Formula	Case	Functional	Remark	Lower bound on the uptake rate on Cu(111) relative to that on SiO<sub>2</sub> at 250 °C, as log10	Lower bound on the uptake rate on Cu(111) relative to that on SiO<sub>2</sub> at 350 °C, as log10	Upper limit of the log10 uptake-rate ratio Cu(111)/SiO<sub>2</sub> at 250 °C	Upper limit of the log10 uptake-rate ratio Cu(111)/SiO<sub>2</sub> at 350 °C
clean Cu(111) vs. amorphous SiO<sub>2</sub> with 4.1 OH/nm²	initial uptake of isopropoxodimethylaluminium with no inhibitor, precursor at 10 Pa	transition-state theory on rev-vdW-DF2//r2SCAN+rVV10 (no better than guessing on published processes)	this method missed its lab check on sticking probabilities; first steps on ideal surfaces, not a film's selectivity; one patch of a glass that a learned potential made; the limits are for a further step that takes 1 s or no time; the reference surface relaxed to a lower form; the slab has a lower form; this approach missed its lab check on selectivity; uptake on Cu(111) may be too high; uptake on SiO2 may be too high	-1.3	-1.9	-0.1	-0.4